crystal	space group	system	functional	remark	E_vac − E_VBM [eV]	lab value
CdZn₂Te₃	Cc	(010) slab	DFT (r2SCAN)	-	5.4	-
Al₂Te₄O₁₁	P2₁/c	(101) slab	DFT (r2SCAN)	-	6.2	-
LuAuO2	P63/mmc	(10-10) surface	DFT (r2SCAN)	-	5.5	-
rock-salt potassium hydride	-	(100) slab	DFT (r2SCAN)	-	4.1	-
zinc-blende indium phosphide	-	(110) slab	DFT (r2SCAN)	-	5.4	ionisation energy = 5.68 eV (single crystal, (110) face, photoelectric threshold)
sodium hexatitanate	C2/m	(100) slab	DFT (r2SCAN)	-	6.8	-
CdAlAsSe	R3m	(11-20) surface	DFT (r2SCAN)	-	5.7	-
orthorhombic barium disilicide	-	(001) slab	DFT (r2SCAN)	-	3.3	-
digallium pentatelluride	C2/m	(201̄) slab	r²SCAN+rVV10	-	5.1	-
Tl₂MgSnTe₄	I4̄2m	(110) slab	r²SCAN+rVV10	-	4.7	-
DyHCl₂	P6₃/mmc	(0001) slab	r²SCAN+rVV10	4f levels left out	7.6	-
AgCoF₆	P1̄	(010) slab	DFT (r2SCAN)	-	8.6	-
Li3AgS2	Ibam	(121) surface	DFT (r2SCAN)	-	4.8	-
Ba₂FeO₃Br	P4/nmm	(001) slab	r²SCAN+U+rVV10	-	6.8	-
Sr₂MgGe₂N₂	P2₁/m	(111̄) slab	DFT (r2SCAN)	-	3.0	-
Sr3CdO4	R-3c	(0001) surface	DFT (r2SCAN)	-	3.3	-